DFT results

Within r2SCAN+rVV10 with HSE06 band edges, a Fe3C(010)/YCrO3(110) stack (remark: this method failed a lab check: a barrier's change between two metals on one substrate) is found to have an electron barrier of 2.35 eV and a hole barrier of 2.09 eV.

Within r2SCAN+rVV10 with HSE06 band edges, the 2D heterostructure WTeS/MoSeTe is found to have an electron barrier from the lower sheet into the upper of -0.893 eV.

InGaP2(001) covered by CoGa was studied in r2SCAN with HSE06 band edges (remark: this method failed a lab check: a barrier's change between two contacts on one III–V crystal; this method failed a lab check: a barrier's change between two nitrides or other such compounds on Si or Ge), where its electron barrier equals 0.81 eV and its hole barrier equals 0.92 eV.

a film of RuO2(110) on Ag2ZnSiS4(010) was studied in r2SCAN+rVV10 (remark: this method failed a lab check: work of separation), where its work of separation equals 1.12 J/m².

Within r2SCAN+rVV10, a film of SiGe(110) on AgAuF4(110) is found to have a work of separation of 2.50 J/m², a shortest distance across of 1.62 Å and an interface dipole of -0.86 eV.

P63/mmc Hf(0001) on Cmcm YGe3(010) was studied in r2SCAN+rVV10, where its work of separation equals 4.29 J/m², its shortest distance across equals 2.76 Å and its contact potential equals -0.12 eV.

Pt on c-BN(001) was studied in DFT-r2SCAN, where its interface energy equals 3.53 J/m².

Within DFT-r2SCAN, BP(001) covered by ZrSi is found to have an interface energy of 1.26 J/m².

Within r2SCAN+rVV10, a film of CuSe2(101) on InGaSb2(001) [zincblende (100)] (remark: this method failed a lab check: work of separation) is found to have a work of separation of 0.73 J/m².

N in place of Si at the interface of TiSi(010) on Si(110) (1.59×10¹⁴ per cm²) was studied in DFT-r2SCAN (remark: another sort of site lies lower; a nearly equal site gives another shift; the contact is strongly strained; an idealized interface; this method failed its lab check), where its energy relative to the main interface site (as an interstitial, in the interior of TiSi) equals 1.15 eV and its energy relative to the main interface site (in place of Si, in the interior of TiSi) equals 1.60 eV.

a film of LaMg2(100) on MgO(100) was studied in r2SCAN+rVV10, where its shortest distance across equals 2.05 Å and its interface dipole equals 1.39 eV.

MgO(100)/Ca4As2O(001) was studied in r2SCAN+rVV10 with HSE06 band edges, where its valence offset (film less substrate) equals -2.90 eV and its conduction offset (film less substrate) equals 1.94 eV.